DFT (r2SCAN) run on monoclinic zirconia (P21/c), native O interstitial adjacent to a native O interstitial (O_i–O_i), q = +2 (remark: such values missed their lab check) finished: initial-state O 1s BE shift vs. pristine bulk (one atom, 4.2 Å from defect center) = 0.35 eV
DFT (r2SCAN) run on HZO (HfZrO4) (Pc), Cu substitutional on Hf (CuHf), polar orthorhombic, layer-by-layer Hf/Zr ordering on (001), defect charge -3 (remark: such values missed their lab check) finished: initial-state O 1s BE shift vs. pristine bulk (one atom at 1.9 Å from the defect center, lower-valued of 2 distinct environments there) = -0.57 eV, initial-state ΔEB(O 1s) w.r.t. perfect crystal (one atom at r = 1.9 Å from defect center, higher-valued of 2 site types at this r) = -0.31 eV, initial-state O 1s BE shift vs. pristine bulk (one atom, 2.1 Å from defect center) = -0.60 eV, initial-state O 1s BE shift vs. pristine bulk (one atom, 2.5 Å from defect center) = -0.94 eV, initial-state O 1s BE shift vs. pristine bulk (one atom, 2.7 Å from defect center) = -0.91 eV, initial-state O 1s BE shift vs. pristine bulk (one atom, 2.9 Å from defect center) = -0.37 eV
DFT (r2SCAN) run on α-quartz SiO2 (P3221), C on Si's site next to F on O's site, charge +1 (remark: such values missed their lab check) finished: initial-state O 1s BE shift vs. pristine bulk (one atom, 1.7 Å from defect center) = 3.02 eV, initial-state O 1s BE shift vs. pristine bulk (one atom at 1.8 Å from the defect center, lower-valued of 2 distinct environments there) = 3.00 eV, initial-state ΔEB(O 1s) w.r.t. perfect crystal (one atom at r = 1.8 Å from defect center, higher-valued of 2 site types at this r) = 3.11 eV, initial-state Si 2p BE shift vs. pristine bulk (one atom, 2.7 Å from defect center) = 0.96 eV, initial-state Si 2p BE shift vs. pristine bulk (one atom, 3.0 Å from defect center) = 1.64 eV, initial-state O 1s BE shift vs. pristine bulk (one atom at 3.2 Å from the defect center, lower-valued of 2 distinct environments there) = 0.80 eV
DFT (r2SCAN) run on monoclinic HfO2 (P21/c), W on Hf's site, charge +2 (remark: such values missed their lab check) finished: initial-state ΔEB(O 1s) w.r.t. perfect crystal (one atom at r = 2.2 Å from defect center, higher-valued of 2 site types at this r) = 0.87 eV, initial-state O 1s BE shift vs. pristine bulk (one atom, 3.6 Å from defect center) = 0.36 eV
DFT (r2SCAN) run on α-alumina (R-3c), F substitutional on O (FO), q = +1 (remark: such values missed their lab check) finished: ΔEB(O 1s) relative to the perfect crystal (initial state, mean of 2 atoms 2.6 Å from the defect centre, 3rd highest value among 3 kinds of site there) = 0.48 eV, initial-state chemical shift of the oxygen 1s binding energy with respect to the defect-free host, averaged over 2 atoms 2.6 Å from the defect centre (2nd of 3 environments at that distance in descending order of value) = 0.61 eV, initial-state O 1s core-level binding energy shift relative to pristine bulk, averaged over 2 atoms at 2.6 Å from the defect center (highest value among 3 inequivalent site types at that distance) = 0.68 eV, O 1s binding-energy shift from the defect-free crystal in the initial-state approximation (average of 2 atoms 2.7 Å from the defect center) = 0.51 eV, O 1s binding-energy shift from the defect-free crystal in the initial-state approximation (average of 3 atoms 2.8 Å from the defect center) = 0.43 eV